Q: What does r²SCAN give for Y3In3Sb2O14 (C2/m)?
A: The density is 6.39 g/cm³, the energy above competing phases is 13 meV/atom and the cohesive energy is 5.44 eV/atom.

Q: What does r2SCAN+rVV10 give for CsAu (caesium auride) (Fm-3m)?
A: The density is 6.04 g/cm³, the energy above competing phases is 106 meV/atom and the cohesive energy is 2.51 eV/atom.
Experiment gives CsAu (CsCl type, Pm-3m) a density of 7.065 g/cm³.

Q: What does r²SCAN give for ZrP (Fm-3m)?
A: The density is 5.48 g/cm³, the energy above competing phases is 44 meV/atom, the cohesive energy is 6.05 eV/atom and the states at Fermi level is 0.45 per eV per atom.
Measurements on it find a density of 5.43 g/cm³ (α, X-ray).

Q: What does vdW-DF3-opt2 give for HfTe$_{5}$ (hafnium pentatelluride) (Pmmn)?
A: The density is 6.56 g/cm³, the energy above competing phases is 17 meV/atom and the states at Fermi level is 0.05 per eV per atom.
In experiments on HfTe5 (Cmcm), the density is 6.806 g/cm³ (298 K, pycnometry).

Task: estimate the r2SCAN+U result for PdNiO$_{3}$ (R3c).
Answer: density 6.91 g/cm³

Q: What does r2SCAN+U give for V$_{3}$TaBi$_{4}$O$_{16}$ (P2)?
A: The density is 7.34 g/cm³ and the energy above competing phases is 31 meV/atom.

Q: What does r²SCAN give for AlCuOTe (P4/nmm)?
A: The density is 6.14 g/cm³, the energy above competing phases is 462 meV/atom, the cohesive energy is 4.23 eV/atom and the states at Fermi level is 0.24 per eV per atom.

Task: estimate the r²SCAN result for Ag$_{5}$YBa$_{2}$S$_{6}$ (C2/m).
Answer: density 5.58 g/cm³, energy above competing phases -11 meV/atom and cohesive energy 4.11 eV/atom

Task: estimate the r²SCAN result for rock-salt indium monophosphide (Fm-3m).
Answer: density 5.83 g/cm³, energy above competing phases 280 meV/atom and states at Fermi level 0.56 per eV per atom
Experimentally, InP (F-43m) has a density of 4.78 g/cm³ (single crystal, 298 K).

Task: estimate the r²SCAN result for Hf$_{3}$ScC$_{4}$ (R-3m).
Answer: density 10.38 g/cm³, energy above competing phases 54 meV/atom, cohesive energy 7.61 eV/atom and states at Fermi level 0.28 per eV per atom

Task: estimate the r2SCAN+rVV10 result for In$_{2}$CuAsTe$_{2}$ (I-4m2).
Answer: density 5.90 g/cm³, energy above competing phases 2 meV/atom and cohesive energy 3.25 eV/atom

Task: estimate the r2SCAN+U result for Fe2F7 (Imma).
Answer: density 3.29 g/cm³ and energy above competing phases 27 meV/atom